Calculated properties

- Bi2HfMgO6 [R3]: r²SCAN shifted to the HSE06 gap+SOC direct-transition absorption onset at α = 1 × 10⁴ cm⁻¹ 3.87 eV, calculated absorption onset relative to the band gap 0.07 eV, direct-transition absorption onset at α = 10 × 10⁴ cm⁻¹ 3.94 eV, direct contribution to the absorption coefficient at 589 nm 0.00 per μm, limiting efficiency of a 0.5-micrometre-thick solar cell based on the direct absorption spectrum 0.1 %
- AuCuPd2 [P4/mmm]: r2SCAN meta-GGA B0 170 GPa
- S2Y3 [R-3m]: r2SCAN meta-GGA ε2^inter(3 eV) 4.0, ε2^inter(5 eV) 4.0
- Cu4K2S9Sc4 [C2/m]: r²SCAN shifted to the HSE06 gap n(589 nm) at 9° from the a axis 2.89, RI at 589 nm (along b) 2.95, refractive index (589 nm, nearly ⊥ ab plane) 3.08